Formula & Symmetry & Functional & Result \\
\hline
monoclinic potassium europium molybdenum oxide (K5EuMo4O16) & P2/m, #10 & r2SCAN shifted to the HSE06 gap & refractive index at 589 nm (along b) 1.80; refractive index at 589 nm (at 30° from a) 1.82; refractive index at 589 nm (at 14° from c) 1.84 \\
orthorhombic sodium manganese vanadium fluoride (NaMn2VF8) & Cmmm, #65 & r2SCAN+U shifted to the HSE06 gap & refractive index at 589 nm (along a) 1.56; refractive index at 589 nm (along b) 1.47; refractive index at 589 nm (along c) 1.53 \\
LaPdSbO6 & P312 & r2SCAN shifted to the HSE06 gap & refractive index at 589 nm (across c) 2.29; refractive index at 589 nm (along c) 2.15 \\
Np(SO4)2 & C2/m & r2SCAN shifted to the HSE06 gap & refractive index at 589 nm (along b) 1.75; refractive index at 589 nm (at 34° from a) 1.86; refractive index at 589 nm (at 14° from c) 2.01 \\
triclinic silver copper chloride (AgCu2Cl6) & P-1, #2 & r2SCAN+rVV10 shifted to the HSE06 gap & refractive index at 589 nm (at 62° from b) 3.02; refractive index at 589 nm (at 21° from a) 2.57; refractive index at 589 nm (at 43° from c) 2.70 \\
orthorhombic magnesium iron boride (MgFeB14) & Imma, #74 & r2SCAN shifted to the HSE06 gap & refractive index at 589 nm (along a) 4.07; refractive index at 589 nm (along b) 4.10; refractive index at 589 nm (along c) 3.61 \\
monoclinic barium indium phosphide (BaIn2P2) & P2/m, #10 & r2SCAN+rVV10 shifted to the HSE06 gap & refractive index at 589 nm (along b) 3.86; refractive index at 589 nm (at 47° from a) 3.94; refractive index at 589 nm (at 41° from c) 4.11 \\
rhombohedral thallium lead fluoride (TlPbF3) & R3c, #161 & r2SCAN shifted to the HSE06 gap+SOC & refractive index at 589 nm (across c) 1.93; refractive index at 589 nm (along c) 2.00 \\
Ba2PbWO6 & C2/m & r2SCAN shifted to the HSE06 gap+SOC & refractive index at 589 nm (along b) 2.41; refractive index at 589 nm (at 27° from a) 2.41; refractive index at 589 nm (at 62° from c) 2.43 \\
monoclinic sodium lanthanum titanium sulfide (Na3La2TiS6) & C2/m, #12 & r2SCAN shifted to the HSE06 gap & refractive index at 589 nm (nearly perpendicular to the ab plane) 2.18; refractive index at 589 nm (along b) 2.32; refractive index at 589 nm (at 7° from a) 2.37 \\
orthorhombic cobaltous sulfate (CoSO4) & Pmn2_1, #31 & r2SCAN+U shifted to the HSE06 gap & refractive index at 589 nm (along a) 1.75; refractive index at 589 nm (along b) 1.76; refractive index at 589 nm (along c) 1.77 \\
tetragonal magnesium manganese telluride (Mg3MnTe4) & P-4m2, #115 & r2SCAN+rVV10 shifted to the HSE06 gap & refractive index at 589 nm (across c) 2.42; refractive index at 589 nm (along c) 2.39 \\